Computed values

compound; case; method; remark; solute contribution to the specific grain boundary resistance [fΩ m²]; area-specific resistance [fΩ m²]; R̄ [%]; specific Landauer conductance (per unit area) [×10¹⁵ S/m²]
C-for-Si substitution at the Σ9 (221)[1-10] STGB of fluorite-structured CoSi₂; 2.36 solute atoms per nm²; LAK + Landauer transport; "the same calculation in r2SCAN missed its lab check on pure metals' clean boundaries; may not be converged"; 0.55; 2.61; 67.8; 0.2600
Ru at the Σ9 (221)[1-10] symmetric tilt boundary in face-centred cubic Ir; substituting for Ir, 1.13 solute atoms per nm²; PBEsol + spin-orbit coupling + Landauer transport; "the same calculation in r2SCAN missed its lab check on pure metals' clean boundaries; may not be converged"; 0.009; 0.681; 56.1; 0.8229
Ag at the bcc Mo Σ19(116)[1-10] STGB; substituting for Mo, 1.63 solute atoms per nm²; r²SCAN + Landauer transport; "this method missed its lab check on pure metals' clean boundaries; may not be converged"; 0.041; 0.892; 52.4; 0.5875
Ru at the Σ7 (111) twist grain boundary in fcc Cu; substituting for Cu, 0.86 solute atoms per nm²; PBEsol + Landauer transport; "the same calculation in r2SCAN missed its lab check on pure metals' clean boundaries; the solute hardly binds there; the solute's site lies off the boundary plane; the solute changed the boundary's structure; may not be converged"; 0.138; 0.243; 21.4; 0.8771